Q: What does SOGGA give for Co1 Ge1 Zr1(001) surface (Pnma) (t_film = 10.7 Å) (remark: doubtful: it includes the strain energy of another functional's geometry)?
A: The surface energy is 2.7 J/m².